First-principles data

La2PdSi3 (Fmmm, #69), yttrium incorporated on the lanthanum sublattice (Y(La)) (next to 4 Pd and 8 Si), 1 in 8 by DFT (r2SCAN) -> a-axis lattice constant 8.311 Å, unit-cell parameter b 8.766 Å, c-axis lattice parameter 14.34 Å, doped-site bond distance d_avg, averaged over the 12 nearest neighbours 3.215 Å, change in cell volume per atom -1.326 %